Computed values

Compound & Space group & Case & Method & Calculated smallest direct gap [eV] \\
\hline
GeSc2SeTe3 & Imm2 & at 1.5 GPa & HSE06 & 0.826 \\
ZnCd3S4 & P-43m & - & PBE0@PBE & 3.000 \\